When NbN [Fm-3m] (in compression along [111], other stresses relaxed) is calculated with r2SCAN meta-GGA (remark: in r2SCAN the structure is unstable, or nearly so, even before it's strained), the E_strain at 0.8% compressive strain is 0.4 meV per atom, the E_strain at 2% compressive strain is 2.6 meV per atom, the E_strain at 4% compressive strain is 11.8 meV per atom, the E_strain at 6% compressive strain is 29.7 meV per atom, the E_strain at 8% compressive strain is 56.7 meV per atom and the E_strain at 10% compressive strain is 91.9 meV per atom.

When tetragonal TiAl (titanium aluminide) [P4/mmm] (L1₀, constrained uniaxial strain normal to (100), lateral strains zero) is calculated with r2SCAN meta-GGA (remark: run without spin, though a magnetic state lies lower at the highest stress), the deformation energy ΔE at 18% strain in tension is 243.1 meV per atom.

We ran r2SCAN meta-GGA on an ordered alloy with Mn substituting for 1 of 8 Ti atoms in TiN (titanium mononitride) [Fm-3m] (neutral Ti7MnN8 cell of symmetry Fm-3m, in tension along [100], other stresses relaxed) and found that its deformation energy ΔE at 1% strain in tension is 1.4 meV per atom, its deformation energy ΔE at 2.5% strain in tension is 8.3 meV per atom, its deformation energy ΔE at 5% strain in tension is 29.9 meV per atom, its deformation energy ΔE at 7.5% strain in tension is 61.1 meV per atom, its deformation energy ΔE at 10% strain in tension is 98.8 meV per atom and its deformation energy ΔE at 12.5% strain in tension is 140.4 meV per atom.

When monoclinic Ga2O3 (gallium(III) oxide) [C2/m] (β-Ga2O3 structure, b < c < a, β = 104°, uniaxial compression along [001], all other stress components relaxed) is calculated with r2SCAN meta-GGA (remark: past the first instability in r2SCAN), the E_strain at 12% compressive strain is 124.9 meV per atom, the E_strain at 14% compressive strain is 174.8 meV per atom, the E_strain at 16% compressive strain is 235.9 meV per atom, the E_strain at 18% compressive strain is 309.9 meV per atom, the E_strain at 20% compressive strain is 399.0 meV per atom and the E_strain at 22% compressive strain is 505.7 meV per atom.

When an ordered alloy with Ta substituting for 1 of 16 Cu atoms in Cu (copper) [Fm-3m] (Cu15Ta, no net charge, symmetry Im-3m, stretched along [110], other stresses zero) is calculated with r2SCAN meta-GGA, the deformation energy ΔE at 1% strain in tension is 0.5 meV per atom, the deformation energy ΔE at 2.5% strain in tension is 2.6 meV per atom, the deformation energy ΔE at 5% strain in tension is 8.7 meV per atom, the deformation energy ΔE at 6.2% strain in tension is 12.3 meV per atom and the deformation energy ΔE at 7.5% strain in tension is 15.8 meV per atom.

When an ordered alloy with Hf on 1 of 16 Mo sites in Mo [Im-3m] (neutral Mo15Hf cell of symmetry Pm-3m, in tension along [100], other stresses relaxed) is calculated with r2SCAN meta-GGA, the deformation energy ΔE at 1% strain in tension is 1.8 meV per atom, the deformation energy ΔE at 2.5% strain in tension is 11.1 meV per atom, the deformation energy ΔE at 5% strain in tension is 42.5 meV per atom, the deformation energy ΔE at 7.5% strain in tension is 90.2 meV per atom, the deformation energy ΔE at 10% strain in tension is 150.5 meV per atom and the deformation energy ΔE at 12.5% strain in tension is 217.5 meV per atom.

When tetragonal TaAl3 (tantalum trialuminide) [I4/mmm] (D0₂₂, equal triaxial tension) is calculated with r2SCAN meta-GGA, the stored elastic energy at 12% mean normal strain is 637.4 meV per atom, the stored elastic energy at 14% mean normal strain is 818.3 meV per atom, the stored elastic energy at 16% mean normal strain is 1008.0 meV per atom, the stored elastic energy at 18% mean normal strain is 1203.5 meV per atom and the stored elastic energy at 20% mean normal strain is 1401.3 meV per atom.

We ran r2SCAN meta-GGA on cubic InAs (indium(III) arsenide) [F-43m] (compressed along the [110] axis, cell otherwise free to relax) and found that its E_strain at 12% compressive strain is 121.8 meV per atom.